compound	symmetry	functional	result
ordered Ga0.5Al0.5N	Cm	hybrid DFT (HSE06)	theoretical lowest direct bandgap 4.287 eV
CuGa2V	P4/mmm	DFT (PBEsol)	frequency of the lowest Γ-point optical mode (negative values denote imaginary frequencies) 150.9 1/cm; phonon-limited in-plane resistivity ρ_ab at 300 K 9.295 μΩ cm; c-axis electron-phonon resistivity at 300 K 7.851 μΩ cm; electron-phonon coupling constant λ 0.116; mean free path of electrons at 300 K 20.45 nm